Calculated properties

When AgNbO3 [Pm-3m, no. 221] is calculated with LAK, the theoretical bandgap is 1.88 eV. In the lab, AgNbO3 (perovskite) shows a band gap of 2.7 eV (approximate value). When an ultrathin sheet of ordered W0.5Mo0.5S2 is calculated with HSEsol, the theoretical bandgap is 2.23 eV. We ran PBEsol on ordered Hf0.5Ti0.5Ge0.5Si1.5 [C2, no. 5] (-1.2% biaxial strain in the (001) plane) and found that its theoretical bandgap is 0.00 eV. When stumpflite (PtSb) (started as P63/mmc) is calculated with WC, the theoretical bandgap is 0.00 eV. In experiments on it, the band gap is 0 eV (B8_1, a metal, no gap). We ran PBE on CW [P-6m2, no. 187] (on the lattice of NbC) and found that its theoretical bandgap is 0.00 eV. In experiments on unstrained CW (P-6m2), the band gap is 0 eV (a metal, no gap). We ran PBE on CdClInS2 [P2/m, no. 10] and found that its theoretical bandgap is 0.66 eV. When β-AsLi3O4 (-1.2% uniaxial strain along [001]) is calculated with HSE06@PBE, the theoretical bandgap is 6.16 eV. We ran LAK on LaSb2 [Cmce, no. 64] (+2.4% biaxial strain in the (001) plane) and found that its theoretical bandgap is 0.00 eV. As measured, unstrained LaSb2 (Cmce) has a band gap of 0 eV (a metal, no gap). We ran LDA (VWN) on GeSiV [I4mm, no. 107] (on the lattice of WGeSi) and found that its theoretical bandgap is 0.00 eV. We ran HSE06@PBE on Cd2MgS3 [P63mc, no. 186] (at 4.5 GPa) and found that its theoretical bandgap is 2.75 eV. When Ba2BiS6Ta [Fm-3m, no. 225] is calculated with PBEsol, the theoretical bandgap is 0.97 eV. When BiO6Pb2V [P4/mmm, no. 123] (at 6 GPa) is calculated with rev-vdW-DF2 (remark: not the ground state), the theoretical bandgap is 0.00 eV. We ran GW (G0W0 from PBE) on In2AlP2As [P3m1] (at 2 GPa) and found that its theoretical bandgap is 1.58 eV. When B1 ClCs (-0.5% uniaxial strain along [111]) is calculated with GW (G0W0 from PBE), the theoretical bandgap is 7.59 eV. Experiment gives unstrained ClCs (Pm-3m) a band gap of 8.3 eV. When HfZr4O10 [R-3m] is calculated with PBE, the theoretical bandgap is 3.39 eV. We ran HSE06@PBE on ordered Hf0.5Zr0.5Se2 [P21/m, no. 11] (-2% uniaxial strain along [100]) and found that its theoretical bandgap is 1.52 eV. We ran r²SCAN on BaLi2 [P6/mmm, no. 191] and found that its theoretical bandgap is 0.00 eV. We ran r²SCAN on Zr3Al3C5 [P63/mmc] (-4.5% biaxial strain in the (10-10) plane) and found that its theoretical bandgap is 0.00 eV. Measurements on unstrained Zr3Al3C5 (P63/mmc) find a band gap of 0 eV (metallic, no gap). We ran RPBE on Ag2CuO2 [R-3m] and found that its theoretical bandgap is 0.00 eV. We ran PBE on AsNbO10Ta2 [Pm, no. 6] (at 10 GPa) and found that its theoretical bandgap is 0.31 eV. When La2LiO6Ru [P21/c, no. 14] (+1.5% uniaxial strain along [010]) is calculated with PBE (remark: not the ground state), the theoretical bandgap is 0.39 eV. When fluorite TiO2 [Fm-3m] is calculated with GW (G0W0 from PBE), the theoretical bandgap is 2.21 eV. Measurements on TiO2 (TiO2(B)) find a band gap of 3.0 eV (n-type). When Nb2W3 [I4/mmm, no. 139] is calculated with optB88-vdW, the theoretical bandgap is 0.00 eV. When Si6Ge5C [Cm] (+1.8% shear strain between [001] and [010]) is calculated with HSEsol, the theoretical bandgap is 0.65 eV.